formula	space group	case	theory	remark	E_form [eV]
HgZn5S3Te3	P3m1	neutral Te interstitial, 36-atom cell, from the pure elements	vdW-DF-cx	doubtful: it includes the strain energy of another functional's geometry	1.63
Zr2TaSe5Te	P1	neutral Ta self-interstitial (Ta_i), 36-atom host supercell, chemical potentials taken from the elemental phases	r2SCAN+D3(BJ)	-	0.46